Calculations on Sn<sub>2</sub>PtS<sub>3</sub>Se<sub>3</sub> (Cm) with r²SCAN yield a hole mass (harmonic mean over directions) of 0.665 m_e.

With PBE, we obtain for the neutral cesium self-interstitial in Cs<sub>2</sub>CoNiCl<sub>6</sub> (P-3m1) (supercell size: 30 atoms) a largest shift of a host atom of 1.132 Å.

Calculations on half-Heusler TiPtGe(110) surface (10.4 Å thin film) with LDA yield an electron affinity of 4.42 eV.

Calculations on an atomically thin sheet of Sb<sub>2</sub>Se<sub>3</sub> with LDA yield an electron affinity of 4.80 eV.

Calculations on the (11-20) surface of Al2AsP (P3m1) (3.9 Å film) with LDA yield an electron affinity of 3.99 eV.

With r²SCAN, we obtain for a neutral Ga vacancy in InGaAl2N4 (I-4) (40-atom cell) a net spin moment of the cell of 3 μB and a largest spin moment on one atom of 0.475 μB.

Calculations on In<sub>2</sub>Ga<sub>3</sub>AlSb<sub>6</sub> (Cm) with PET-OMat-S (machine-learned potential) yield a bulk modulus of 41 GPa.

Calculations on NaLiSiH<sub>6</sub>(110) surface (F-43m) (5.0 Å thin film) with PBE yield an ionization energy of 4.94 eV.